Computed values

A La vacancy (VLa) in La3YO6 (R-3) was studied in r2SCAN with HSE06 band edges, where its emission width at 300 K (electron capture at charge -2) equals 0.65 eV.